Simulation summary

Q: What does DFT-HSE06 give for NaSnBr3 (Cmc21)?
A: The calculated bandgap is 3.02 eV.

Q: What does r2SCAN+rVV10 give for IrPt3 (Pm-3m, #221)?
A: The near-Fermi-level density of states (DOS, window half-width ≈ 0.4 eV) is 1.329 states/eV per atom.

Q: What does r2SCAN+D3(BJ) give for Pd3Se4 (C2/m, #12)?
A: The near-Fermi-level density of states (DOS, window half-width ≈ 0.2 eV) is 0.428 states/eV per atom.

Q: What does BEEF-vdW give for Mo2WPt12 (I4/m, #87) (remark: doubtful: it includes the strain energy of another functional's geometry)?
A: The mixing energy relative to MoPt4 and WPt4 in the I4/m structure is -0.277 meV per atom.

Q: What does MACE-MPA-0 (machine-learned potential) give for KRb5Au2Br4 (C2/m, #12)?
A: The enthalpy of formation is -1.35 eV per atom.

Task: estimate the DFT-r2SCAN result for Hf2GeN (P63/mmc, #194).
Answer: near-Fermi-level density of states (DOS, window half-width ≈ 0.4 eV) 0.364 states/eV per atom

Task: estimate the DFT-PBEsol result for GdCd3 (P63/mmc, #194).
Answer: net magnetization 1.81 Bohr magnetons per atom

Q: What does r2SCAN+rVV10 give for a neutral K vacancy in KZnSb (P-6m2) (24-atom cell, from the pure elements) (remark: doubtful)?
A: The formation energy E_f is 2.33 eV.

Task: estimate the HISS result for a (010)-oriented surface of BeHgS2 (Pmn21, #31) (t_film = 22.9 Å).
Answer: electron affinity 3.82 eV

Q: What does DFT-PBEsol give for a (010)-oriented surface of TmSeO3Cl (Pnma, #62) (t_film = 10.3 Å)?
A: The net magnetization is 0.33 Bohr magnetons per atom.

Task: estimate the MACE-MPA-0 (machine-learned potential) result for Li3PSO3 (Cm, #8).
Answer: enthalpy of formation -2.06 eV per atom

Task: estimate the PBEsol+D3(BJ) result for In5Sn2Bi4 (P2/m, #10).
Answer: near-Fermi-level density of states (DOS, window half-width ≈ 0.4 eV) 0.501 states/eV per atom

Task: estimate the DFT-HSE06 result for a (100)-oriented surface of CaMnRhP2 (I-4m2, #119) (t_film = 5.9 Å).
Answer: near-Fermi-level density of states (DOS, window half-width ≈ 0.2 eV) 0.239 states/eV per atom, spin polarisation in the vicinity of the Fermi level 45.80 % and largest local spin magnetic moment μ_spin 3.779 μ_B

Q: What does r2SCAN+SOC give for Sr2ZnIn2 (C2/m, #12)?
A: The near-Fermi-level density of states (DOS, window half-width ≈ 0.4 eV) is 0.619 states/eV per atom.

Q: What does DFT-HSE06 give for the (100) surface of Au2Cu2Sn (P4/mbm) (13.8 Å film) (remark: doubtful)?
A: The work function is 4.30 eV.

Q: What does vdW-DF-cx give for the (100) surface of LaIrPtSi2 (P4/nmm) (6.3 Å film)?
A: The calculated bandgap is 0.00 eV.

Q: What does r2SCAN+rVV10 give for Ca2BiSbO6 (R3, #146)?
A: The calculated max. energy gap near EF is 2.980 eV and the calculated ε(lowest unoccupied) − ε(highest occupied) is 2.980 eV.

Task: estimate the DFT-HSE06 result for a (10-10)-oriented surface of Ti2TaRu6Al3 (P-3m1, #164) (t_film = 11.1 Å).
Answer: near-Fermi-level density of states (DOS, window half-width ≈ 0.2 eV) 0.295 states/eV per atom

Task: estimate the OFR2 result for a (100)-oriented surface of Mg3ZnAl (C2/m, #12) (t_film = 10.4 Å).
Answer: work function 3.41 eV

Q: What does DFT-r2SCAN give for ScPdGa (P-62m, #189)?
A: The enthalpy of formation is -0.91 eV per atom.

Task: estimate the SOGGA11 result for Ti2ZnSn (P4/mmm).
Answer: near-Fermi-level density of states (DOS, window half-width ≈ 0.4 eV) 0.876 states/eV per atom

Q: What does DFT-r2SCAN give for a (100)-oriented surface of ZnSeF (C2, #5) (t_film = 10.2 Å)?
A: The ionization energy is 5.96 eV.

Q: What does DFT-HSE06 give for substitutional Ga on the Cd site (Ga(Cd)) (site 4 of 7) in Cd7ZnS2Se6 (Pm, #6) (sublattice concentration 1/14)?
A: The calculated max. energy gap near EF is 1.127 eV and the calculated ε(lowest unoccupied) − ε(highest occupied) is 0.000 eV.

Q: What does DFT-r2SCAN give for ZrNi5Al4 (P4/mmm, #123)?
A: The length of lattice vector a is 2.899 angstrom and the c-axis length is 14.96 angstrom.

Task: estimate the HISS result for La3RhNi2Sn3 (P-62m, #189).
Answer: calculated bandgap 0.00 eV

Task: estimate the DFT (LDA) result for Rh5NiS8 (I-4m2).
Answer: near-Fermi-level density of states (DOS, window half-width ≈ 0.4 eV) 0.574 states/eV per atom

Task: estimate the HSE12s result for the (11-20) surface of Pd2TeSe6 (P-31m) (6.7 Å film) (remark: doubtful: it includes the strain energy of another functional's geometry).
Answer: γ_surf -0.11 J m-2

Task: estimate the DFT (LDA) result for the (11-20) surface of InGa4P2Sb3 (R3m) (6.3 Å film).
Answer: electron affinity 4.82 eV

Task: estimate the PBEsol+D3(BJ) result for MgLa2SiO6 (I4/m, #87).
Answer: hole effective mass (harmonic mean over directions) 1.449 m_e

Q: What does DFT-r2SCAN give for CaFeGe2O6 (C2/c, #15) (remark: doubtful)?
A: The near-Fermi-level density of states (DOS, window half-width ≈ 0.4 eV) is 0.167 states/eV per atom.

Q: What does DFT-PBEsol give for Mg3Cd3SSe5 (Cm, #8)?
A: The calculated max. energy gap near EF is 1.475 eV and the calculated ε(lowest unoccupied) − ε(highest occupied) is 1.475 eV.

Q: What does HSE03+SOC give for a (100)-oriented surface of Ti2TaGe2 (P4/mbm, #127) (t_film = 6.8 Å)?
A: The work function is 4.17 eV.